DFT results

SCAN predicts that PbZnSSe (space group #186) (remark: doubtful) has a hole effective mass (harmonic mean over directions) of 0.600 m₀.